First-principles data

Formula; Space group; Functional; Remark; Result
thallium lithium iridium chloride (Tl2LiIrCl6); I4/m, no. 87; HSE12s; -; volume 24.2 Å³/atom
MgInZr8Cu2; I4/mmm; optB88-vdW; doubtful: it includes the strain energy of another functional's geometry; formation energy -0.15 eV/atom